According to r2SCAN+rVV10 shifted to the HSE06 gap, Ca2Br3Cl (P-3m1) has a zero-frequency electronic refractive index of 1.73, an ε_inf of 3.01, an index of refraction n for 589 nm light of 1.76, a zero-frequency electronic birefringence Δn(0) of 0.032, a refractive-index anisotropy at 589 nm of 0.034 and an Abbe number (νd) of 39.
According to r2SCAN shifted to the HSE06 gap, Al₂GeO₅ (No. 58) has a zero-frequency electronic refractive index of 1.65, an ε_inf of 2.74, an index of refraction n for 589 nm light of 1.67, a zero-frequency electronic birefringence Δn(0) of 0.011, a refractive-index anisotropy at 589 nm of 0.012 and an Abbe number (νd) of 68.
According to r2SCAN shifted to the HSE06 gap, Rb₄Nd₃ErO₈ (No. 166) has a zero-frequency electronic refractive index of 1.85, an ε_inf of 3.42, an index of refraction n for 589 nm light of 1.88, a zero-frequency electronic birefringence Δn(0) of 0.077, a refractive-index anisotropy at 589 nm of 0.083 and an Abbe number (νd) of 37.
According to r2SCAN shifted to the HSE06 gap + SOC, ordered Rb₀.₅K₀.₅PbAs (No. 156) has a zero-frequency electronic refractive index of 3.40, an ε_inf of 11.5, an index of refraction n for 589 nm light of 3.58, a zero-frequency electronic birefringence Δn(0) of 0.631, a refractive-index anisotropy at 589 nm of 1.084 and a lowest photon energy with direct absorption coefficient α_dir ≥ 1 μm⁻¹ of 0.51 eV.
According to r2SCAN+rVV10 shifted to the HSE06 gap, RbLaTe₄ (No. 125) has a zero-frequency electronic refractive index of 2.88, an ε_inf of 8.27, an index of refraction n for 589 nm light of 4.02, a zero-frequency electronic birefringence Δn(0) of 0.755, a refractive-index anisotropy at 589 nm of 1.774 and a lowest photon energy with direct absorption coefficient α_dir ≥ 1 μm⁻¹ of 1.91 eV.
At the r2SCAN+rVV10 shifted to the HSE06 gap level, Ag₂CdSiTe₂Se₂ (No. 42) shows a zero-frequency electronic refractive index of 2.81, an ε_inf of 7.88, an index of refraction n for 589 nm light of 3.06, a zero-frequency electronic birefringence Δn(0) of 0.108, a refractive-index anisotropy at 589 nm of 0.495 and a lowest photon energy with direct absorption coefficient α_dir ≥ 1 μm⁻¹ of 1.30 eV.
At the r2SCAN+rVV10 shifted to the HSE06 gap level, Cs₃TlCe₂S₆ (No. 12) shows a zero-frequency electronic refractive index of 2.40, an ε_inf of 5.77, an index of refraction n for 589 nm light of 2.63, a zero-frequency electronic birefringence Δn(0) of 0.344, a refractive-index anisotropy at 589 nm of 0.496 and a lowest photon energy with direct absorption coefficient α_dir ≥ 1 μm⁻¹ of 1.61 eV.
According to r2SCAN+rVV10 shifted to the HSE06 gap, Cs2CeNp2S6 (C2/m) has a zero-frequency electronic refractive index of 2.21, an ε_inf of 4.88, an index of refraction n for 589 nm light of 2.70, a zero-frequency electronic birefringence Δn(0) of 0.375, a refractive-index anisotropy at 589 nm of 1.275 and a lowest photon energy with direct absorption coefficient α_dir ≥ 1 μm⁻¹ of 1.73 eV.